Simulation summary

## H_i near the o-Hf0.5Zr0.5O2(100)/a-SiO2 interface, 6.2 Å into the orthorhombic Hf0.5Zr0.5O2 from interface 2, bonded to 1 O at charge +1, bonded to 1 Hf + 1 Zr at charge -1
HSE results
remark: one site in one model; a metastable level; the H stays a proton, with its electrons on the stack's own atoms; this method missed its lab check; includes rebonding
vertical level above valence band of orthorhombic Hf0.5Zr0.5O2 (charge -1 to 0): 0.47 eV
relaxation energy after the vertical transition (charge -1 to 0): 2.03 eV
mass-weighted displacement ΔQ between the charge states (0/-1): 7.9 amu^½ Å